{"formula": "PdNi", "case": "(11-20) slab, roughly 8 Å in thickness, outermost Pd sites occupied by Pt", "xc": "DFT-r2SCAN", "net magnetic moment [μB/atom]": 0.63}
{"formula": "KMoPO5Cl", "sg": "P4/nmm", "case": "(100) surface, 9.7 Å film", "xc": "r²SCAN+rVV10", "net magnetic moment [μB/atom]": 0.11}
{"formula": "BaFeRhP2", "sg": "I-4m2", "case": "(100) surface, 5.8 Å film", "xc": "DFT-HSE06", "net magnetic moment [μB/atom]": 0.47}
{"formula": "NiPt", "case": "(001) film, about 8 Å thick, with Fe for the outermost Ni", "xc": "DFT-r2SCAN", "net magnetic moment [μB/atom]": 1.22}
{"formula": "Co3Si", "sg": "I4/mmm", "case": "(100) surface, 7.1 Å film", "xc": "optB86b-vdW", "net magnetic moment [μB/atom]": 0.79}
{"formula": "Ti3Ir2CoInGaAl", "sg": "No. 6", "xc": "DFT-r2SCAN", "net magnetic moment [μB/atom]": 0.04}
{"formula": "Ga2MnWO8", "sg": "No. 65", "case": "(010) facet, 10.0 Å thick film", "xc": "DFT-HSE06", "net magnetic moment [μB/atom]": 0.25}
{"formula": "VFe2Pt3", "case": "(110) film, about 8 Å thick ({110} on the underlying tetragonal axes), with Os for the outermost Fe", "xc": "BEEF-vdW", "net magnetic moment [μB/atom]": 0.69}
{"formula": "double perovskite Sr2CeIrO6", "case": "(010) facet, 11.7 Å thick film", "xc": "DFT-HSE06", "net magnetic moment [μB/atom]": 0.10}
{"formula": "Fe2Mo", "sg": "No. 194", "xc": "DFT-r2SCAN", "net magnetic moment [μB/atom]": 1.79}
{"formula": "Cu2MoCl6", "sg": "No. 148", "xc": "rev-vdW-DF2", "net magnetic moment [μB/atom]": 0.22}
{"formula": "RuIr2Co", "sg": "P4/mmm", "case": "(110) surface, 7.5 Å film", "xc": "optPBE-vdW", "remark": "doubtful", "net magnetic moment [μB/atom]": 0.34}
{"formula": "Ag2FeSnSe2S2", "sg": "No. 7", "xc": "DFT-PBEsol", "remark": "not the ground state", "net magnetic moment [μB/atom]": 0.50}
{"formula": "CoAs2O6", "sg": "P-31m", "case": "(11-20) surface, 7.2 Å film", "xc": "DFT-PBEsol", "remark": "not the ground state", "net magnetic moment [μB/atom]": 0.33}
{"formula": "Gd2CoAl4Ge2", "sg": "I4/mmm", "case": "(100) surface, 4.1 Å film", "xc": "r²SCAN+SOC", "net magnetic moment [μB/atom]": 1.84}
{"formula": "DyAlO3 perovskite", "xc": "DFT-r2SCAN", "net magnetic moment [μB/atom]": 1.00}
{"formula": "Ti2TaCo3", "sg": "No. 123", "case": "(101) facet, 11.0 Å thick film", "xc": "DFT-r2SCAN", "net magnetic moment [μB/atom]": 0.49}
{"formula": "Rb2CrCl4", "sg": "I4/mmm", "xc": "DFT-HSE06", "net magnetic moment [μB/atom]": 0.57}
{"formula": "MgVO3", "sg": "No. 63", "case": "(110) facet, 9.3 Å thick film", "xc": "N12-SX", "net magnetic moment [μB/atom]": 0.20}
{"formula": "AgCuF6", "sg": "No. 148", "case": "(11-20) facet, 5.2 Å thick film", "xc": "DFT-PBEsol", "net magnetic moment [μB/atom]": 0.00}
{"formula": "CoNi2Cu", "sg": "No. 166", "xc": "DFT-r2SCAN", "net magnetic moment [μB/atom]": 0.80}
{"formula": "Rh2AgSn2", "case": "(100) slab, around 11 Å in thickness, indices relative to the ordered structure's axes, outermost Rh exchanged for Co", "xc": "DFT-r2SCAN", "net magnetic moment [μB/atom]": 0.22}
{"formula": "CaMn4Ge6", "sg": "I-42m", "xc": "DFT-HSE06", "net magnetic moment [μB/atom]": 0.95}
{"formula": "Pt3Au2", "case": "(0001) slab, thickness ≈ 12 Å, indexed as {111} in the underlying cubic cell, Ni substituted for the outermost Pt", "xc": "PBEsol+SOC", "remark": "doubtful", "net magnetic moment [μB/atom]": 0.25}